DFT results

| Compound | Space group | System | Method | Density of states within about 0.4 eV of the Fermi energy [states/eV per atom] |
|---|---|---|---|---|
| C16 CuAl2 | - | Ni_Al, doped with 6.25% nickel | MN15-L | 0.324 |
| SnGa2La5 | I4/mcm | neutral Ga_La (6-fold site), 32-atom host supercell | r2SCAN meta-GGA | 0.837 |